Simulation summary

crystal & space group & experiment & theory & remark & formation energy [eV atom⁻¹] \\
\hline
Zn$_{3}$HgSTe$_{3}$ & Pmm2 & - & DFT (PBEsol) & - & -0.38 \\
Sr3Sb4 & Fdd2 & - & WC & doubtful: it includes the strain energy of another functional's geometry & -0.90 \\
Hf$_{2}$ZrS$_{2}$Se$_{4}$ & Cm & - & PBE+D3(BJ) & - & -1.45 \\
CoRh$_{2}$ & Fm-3m & - & r2SCAN meta-GGA & doubtful: it includes the strain energy of another functional's geometry & 0.37 \\
GdAs & Fm-3m & formation enthalpy -74.4 kcal/mol (NaCl structure) & SevenNet-0 (machine-learned potential) & - & -1.54 \\
AuSbS$_{2}$ & C2/m & - & DFT (PBE) & - & 0.00 \\
CdSn3O4 & P4mm & - & DFT-LDA & doubtful: it includes the strain energy of another functional's geometry & -1.35 \\
ordered Si$_{0.5}$Sn$_{0.5}$ & R3m & - & BLYP & doubtful: it includes the strain energy of another functional's geometry & 0.23 \\
ReC2 & P63/mmc & - & rSCAN & - & 1.37 \\
SnC2O6 & C222 & - & PW91 & doubtful: it includes the strain energy of another functional's geometry & -0.78 \\
ordered Sn$_{0.375}$Ge$_{0.625}$ & P-43m & - & DFT-LDA & - & 0.05 \\
WSnS$_{3}$Se & P3m1 & - & MACE-MPA-0 (machine-learned potential) & doubtful: it includes the strain energy of another functional's geometry & -0.30 \\